DFT results

When AsI₃ (#148) (at the r2SCAN+rVV10 geometry) is calculated with HSE06 with spin-orbit coupling, the theoretical smallest direct gap is 2.63 eV.
We ran DD-RSH-CAM on tetragonal CsAuI3 perovskite (I4/mmm) (on the r2SCAN+rVV10 structure) and found that its theoretical smallest direct gap is 0.89 eV. Experimentally, CsAuI3 (I4/mmm) has a band gap of 1.31 eV (mixed-valence double perovskite, direct).